compound & system & functional & remark & result \\
\hline
a-Si$_3$N$_4$ with an areal density of 4.3 per nm² for NH$_2$ and 4.3 per nm² for NH & reaction N-H* + Hf(NMe2)4 → N-Hf(NMe2)3* + HNMe2 (Hf(NMe2)4 = tetrakis(dimethylamido)hafnium) at a full inhibitor layer of benzoic acid (bound by PhCOOH + NH2* → C7H5O2* + NH3; 4.3 per nm²), 1.16 nm² cell & rev-vdW-DF2//r²SCAN+rVV10 & not checked against measurements; from a constrained structure, not a true saddle; its edge-sharing tetrahedra may be unusually reactive; one patch of a glass that a learned potential made; the slab has a lower form & energy of the transition state with respect to the separated reactants 7.68 eV; transition-state energy relative to the adsorbed state 8.35 eV; shift of the transition-state energy by the inhibitor, inhibited less uninhibited surface, each at its best site 8.31 eV \\
clean (111) facet of Cu & reaction Ru(chd)(CO)3 → RuC8H7O2* + H* + CO* (in which further bonds part too; Ru(chd)(CO)3 = tricarbonyl(1,3-cyclohexadiene)ruthenium), 0.88 nm² cell, gas at 10 Pa & transition-state theory on r²SCAN+rVV10 & this method missed its lab check on sticking probabilities; a lower, reacted state exists; assumes that the H is carried off; other bonds change too & common logarithm of the net per-site reaction rate in s⁻¹ at 150 °C, competition from other reactions ignored 0.2; common logarithm of the net per-site reaction rate in s⁻¹ at 250 °C, competition from other reactions ignored -0.2; common logarithm of the net per-site reaction rate in s⁻¹ at 350 °C, competition from other reactions ignored -0.4; common logarithm of the net per-site reaction rate in s⁻¹ at 450 °C, competition from other reactions ignored -0.5 \\
model Ru native oxide: disordered RuO$_2$ overlayer on Ru(0001), 3.8 OH per nm² & tetrakis(dimethylamido)titanium adsorbed, 1.57 nm² cell & optB88-vdW//r²SCAN+rVV10 & not checked against measurements; includes a change of the surface's moments; includes a rearrangement of the surface; its electronic state is in doubt; one patch of a glass that a learned potential made & molecular E$_{ads}$, negative for exothermic adsorption -3.02 eV \\
amorphous HfO$_2$ with 6.7 OH/nm² & reaction O-H* + MoCp2H2 → O-MoH2(C5H5)* + CpH (MoCp2H2 = bis(cyclopentadienyl)dihydridomolybdenum), 1.19 nm² cell & r²SCAN+rVV10 & not checked against measurements; one patch of a glass that a learned potential made & energy change of reaction from isolated reactants to adsorbed products 0.16 eV; reaction energy to the fully separated products, referenced to the separated reactants 1.47 eV; overall energy change from isolated reactants to isolated products (with annealing of the surface) 0.60 eV; byproduct desorption energy, E$_{des}$ 1.31 eV \\